Computed values

A vacancy of C next to a vacancy of Si in 3C-SiC (F-43m) (3C polytype, charge -1, spin 1/2, about Cs symmetry, nucleus: Si with 4 C at 1.83 to 1.91 Å, 1.83 Å from the atom with the most spin, mean of 2 alike) was studied in DD-PBE0 on HSE06 geometries, where its Voronoi spin population of the atom equals 0.012 electrons.
Within r2SCAN on HSE06 geometries, the Ga-Ga pair (Ga_{Si}–Ga_{Si}) in Si-I (charge -1, spin 1/2, about D3d symmetry, nucleus: Si with 4 Si at 2.35 to 2.36 Å, 3.75 Å from the atom with the most spin, mean of 6 alike) is found to have a Voronoi spin population of the atom of 0.030 electrons.
Within HSE06, the vacancy-P pair (V_{Si}–P_{Ge}) in zinc-blende SiGe (F-43m) (an ordered alloy, charge -1, spin 1, about C3v symmetry, nucleus: Si with 4 Ge at 2.40 to 2.41 Å, 6.23 Å from the atom with the most spin, mean of 6 alike) (remark: the ground state is unsure) is found to have a Voronoi spin population of the atom of 0.018 electrons, a s contribution to the site's PAW-sphere spin magnetisation of 0.001 electrons and a p-orbital spin population in the atom's PAW sphere of 0.007 electrons.
Within HSE06, interstitial Ru in baddeleyite-type HfO₂ (charge +2, spin 1, about Ci symmetry, nucleus: Hf with 7 O at 2.05 to 2.24 Å and 1 Ru at 2.56 Å, 2.56 Å from the atom with the most spin, mean of 2 alike) (remark: the ground state is unsure) is found to have a Voronoi spin population of the atom of -0.010 electrons and a d-orbital spin population in the atom's PAW sphere of -0.010 electrons.